DFT results

| crystal | functional | remark | ΔE_rxn (species adsorbed separately) [eV] |
|---|---|---|---|
| bimolecular surface reaction of MoCl5 and Si(CH3)3 adsorbates to MoCl4 and SiCl(CH3)3 adsorbates on the (110) face of molybdenum | RPBE//rev-vdW-DF2 | this method puts whole depositions too far uphill | -0.31 |